crystal, space group, system, functional, result
SrRuSbO₆, #149, T = 300 K, r2SCAN, frequency at 50% cumulative lattice thermal conductivity for 100 nm grains 82 cm^-1; frequency at 90% cumulative lattice thermal conductivity for 100 nm grains 249 cm^-1
TiNb₅Ir₂, #115, -, r2SCAN, root mean square electron velocity on the Fermi surface 0.45 ×10⁶ m/s; ω_log 20 meV; root-mean-square phonon energy ħω_2 weighted by electron–phonon coupling 22 meV; product λ⟨ω²⟩ of electron-phonon coupling strength and mean-square phonon energy 180 meV²; energy below which phonons contribute 50% of the EPC constant λ 20 meV; high-energy cut-off of the phonon spectrum 41 meV
HfP₂Se₆, #146, -, r²SCAN+rVV10 and r²SCAN, frequency of the most intense Raman mode 222 cm^-1; percentage of the total Raman spectral area in the strongest line 34; scattering efficiency of the strongest Raman line 4100 ×10⁻⁹ per cm per sr; total Raman scattering efficiency 12000 ×10⁻⁹ per cm per sr; average electronic dielectric constant 7.21
(H₃O)LiSO₄, #33, -, r2SCAN, maximum longitudinal piezoelectric coefficient e_33* 0.13 C/m²; highest longitudinal piezoelectric charge constant d 2.3 pC/N; largest piezoelectric shear constant d 7.5 pC/N; magnitude of the hydrostatic piezoelectric coefficient d_h 4.0 pC/N; maximum longitudinal piezoelectric voltage coefficient 41.8 mV m/N; maximum thickness-shear electromechanical coupling coefficient k² 1.6 %